Calculated properties

orthorhombic CaMg2CdO4 (Cmmm); DFT-HSE06; theoretical band gap E_g: 3.80 eV
tetragonal HfSnO4 (I-4m2), +1.6% biaxial (110) strain at constant perpendicular cell length; DFT-HSE06; theoretical band gap E_g: 4.64 eV
tetragonal In2AlNSb2 (I-4m2); DFT-r2SCAN; theoretical band gap E_g: 0.00 eV
InAl3N4 (Amm2), -2.4% uniaxial strain along [100]; PBEsol+SOC; theoretical band gap E_g: 1.81 eV
cubic Rb2BiIO6 (Fm-3m), same cell size and shape as K2BiIO6; evGW0@r2SCAN; theoretical band gap E_g: 2.93 eV
rhombohedral Sr2BiCl (R-3m); DFT-PBEsol; theoretical band gap E_g: 0.52 eV
tetragonal Al4SbAsBi2 (I-4), same cell size and shape as Ga4SbAsBi2; DFT-HSE06; theoretical band gap E_g: 1.13 eV
rhombohedral CdZn4S3Te2 (R3m), at 1 GPa; HSE12s; theoretical band gap E_g: 1.36 eV
tetragonal KCuC2 (P4/mmm); vdW-DF3-opt2; theoretical band gap E_g: 1.59 eV
monoclinic lanthanum ditelluride (C2/m), uniaxial strain ε = +0.75% along [100]; RS-DDH; theoretical band gap E_g: 0.90 eV
orthorhombic In2SSe2 (Imm2); DD-RSH-CAM; theoretical band gap E_g: 2.00 eV
Ba2SrCaS4 (P2/m); DFT-r2SCAN; theoretical band gap E_g: 2.55 eV
cubic Ba3SrO4 (Pm-3m); WC; theoretical band gap E_g: 1.98 eV
tetragonal ZrPd2Zn (I4/mmm); DFT-HSE06; theoretical band gap E_g: 0.00 eV
tetragonal B7N5P2 (I-4m2); DFT-PBEsol; theoretical band gap E_g: 0.48 eV
monoclinic Pb6S5Se (C2/m); HLE17; theoretical band gap E_g: 1.29 eV